{"compound": "isolated neutral B–Fe atom pair", "system": "most stable electronic state found", "method": "scalar-relativistic r2SCAN", "highest occupied molecular orbital (HOMO) energy at r = 0.1 Å [eV]": -3.50, "highest occupied molecular orbital (HOMO) energy at r = 0.125 Å [eV]": -3.33, "highest occupied molecular orbital (HOMO) energy at r = 0.15 Å [eV]": -3.23, "highest occupied molecular orbital (HOMO) energy at r = 0.2 Å [eV]": -3.12, "highest occupied molecular orbital (HOMO) energy at r = 0.25 Å [eV]": -3.07, "highest occupied molecular orbital (HOMO) energy at r = 0.3 Å [eV]": -3.03}
{"compound": "SiHF3 adsorbed on Si-terminated MnP-type RhSi(011) (axes b < a < c)", "method": "r2SCAN+rVV10//rev-vdW-DF2", "remark": "the same calculation in rev-vdW-DF2 missed its lab check", "Ead (negative = bound) [eV]": -0.31, "ΔE_form with HF, SiH4 and H2 gases as the energy reference [eV]": -4.46}
{"compound": "a-InZnO (In:Zn = 5:1)", "system": "O atom (bonded to 3 In and 1 Zn; 3.76 Å from the defect) at an O vacancy (charge +2; the missing O was bonded to 2 In and 1 Zn; nearest metals In at 1.9 Å, Zn at 2.0 Å, In at 2.2 Å, In at 3.0 Å and In at 3.2 Å)", "method": "r2SCAN", "remark": "such values missed their lab check; a learned potential made the glass; the structure isn't a minimum in HSE06", "NQCC C_Q for ¹⁷O [MHz]": 1.75, "EFG tensor asymmetry": 0.66}
{"compound": "Ba-site-substituted BaTiO3 in the perovskite structure (4 Ca per 8 f.u.)", "system": "stress-free Pmm2 phase, one quasi-random configuration, a ≤ b ≤ c in the pseudocubic frame", "method": "r2SCAN+rVV10", "remark": "not checked against measurements; the perovskite cell's tilts and polarity may come from its cation order; includes local shifts around the defects", "average Ti polar off-centering along a [Å]": 0.000, "average b-axis polar displacement of titanium atoms [Å]": 0.000, "mean polar displacement Δ_Ti along c [Å]": 0.225}
{"compound": "clean α-MoO3(010)", "system": "ligand transfer O* + COCl2 → O-COCl* + Cl*, which hands Cl to a top Mo atom (originally bonded to 6 O), 1.29 nm^2 surface supercell", "method": "r2SCAN+rVV10", "remark": "the slab may be too thin", "ZPVE correction to the activation barrier from the adsorbed state [eV]": -0.03, "ZPE correction to the transition-state energy (vs. separated reactants) [eV]": -0.01, "zero-point correction to the adsorption energy before reaction [eV]": 0.02, "ΔE_ZPE for the reaction, from isolated reactants to product [eV]": 0.05}
{"compound": "an N vacancy near the interface of Si3N4 on Si(001)", "system": "3.7 Å into the amorphous Si3N4 from interface 1, at a site bonded to 3 Si", "method": "HISS", "remark": "one site in one model; shallow levels aren't counted", "q(EF = E_VBM), Si [e]": 1, "charge state of lowest formation energy at the Si conduction band minimum [e]": -1}
{"compound": "a-SiO2 slab with 4.1 surface OH per nm²", "system": "reaction [C4H12NSi]* + Ru(acac)2(CO)2 → [C4H12NSi]Ru(acac)2(CO)* + CO (Ru(acac)2(CO)2 = bis(acetylacetonato)dicarbonylruthenium) at a full inhibitor layer of bis(dimethylamino)dimethylsilane (bound by SiMe2(NMe2)2 + H* → SiC4H12N* + C2H7N; 2.1 per nm²), A = 1.45 nm², P = 10 Pa", "method": "transition-state theory on optB88-vdW//r2SCAN+rVV10", "remark": "not checked against measurements; one patch of a glass that a learned potential made; the slab has a lower form; with estimated vibrations", "Arrhenius activation energy for reaction from the adsorbed state (250 °C) [eV]": 2.27, "lg(k/s⁻¹) for the reaction starting from the adsorbed state, 250 °C": -10.9, "log10 of the reverse rate constant in s⁻¹ at 250 °C": 0.5, "log10 of the reactive sticking coefficient at 250 °C": -20.1}
{"compound": "a-InGaZnO (In:Ga:Zn = 10:1:1)", "system": "In atom (bonded to 5 O and 1 H; to 6 O without the defect; 2.39 Å from the defect) at an O vacancy holding one H (charge +1; as H on metal; the missing O was bonded to 2 In and 1 Ga; nearest metals Ga at 2.0 Å, In at 2.4 Å, In at 2.7 Å, In at 3.1 Å and In at 3.3 Å)", "method": "r2SCAN", "remark": "such values missed their lab check, which had only other elements; a learned potential made the glass; the sign means little, as η is near 1", "QCC C_Q for In-115 [MHz]": 243, "EFG tensor asymmetry": 0.91}
{"compound": "180° domain wall on the (21-30) plane in wurtzite ZnS", "system": "IDB*, kink density 1 per 2.5 cells, wall displacement via kink migration, εxx = εyy = +4% with z along the polar axis", "method": "PBEsol", "remark": "not checked against measurements", "domain wall energy density [mJ/m²]": 123.9, "Peierls barrier of the domain wall per unit area [mJ/m²]": 70.6, "polarisation change across the domain wall [μC cm⁻²]": 117.5}
{"compound": "aqueous [InF(H2O)5]²⁺", "system": "octahedral, singlet", "method": "B3LYP-D4/C-PCM with no outer waters", "interatomic distance between bonded indium and fluorine atoms [Å]": 2.023, "shortest In–OH2 bond length [Å]": 2.214, "greatest indium–oxygen bond length to an aqua ligand [Å]": 2.225}
{"compound": "cyclo[CH(SiCl)CHCHCHCH]* -> cyclo[CH(Si)CHCHCHCH]* + Cl* on Si-terminated CoSi2(111)", "method": "harmonic transition-state theory on RPBE//rev-vdW-DF2", "log10 k_fwd (s⁻¹) at 200 °C": 9.6, "log10 k_fwd (s⁻¹) at 300 °C": 10.5, "log10 k_fwd (s⁻¹) at 400 °C": 11.2, "log10 of the reverse rate constant in s⁻¹ at 300 °C, per site at unit coverages": 5.8}
{"compound": "gaseous ScCl2I⁺", "system": "doublet, cation of: dichloroiodoscandium", "method": "ωB97X-D3(BJ)", "ZPE [eV]": 0.087}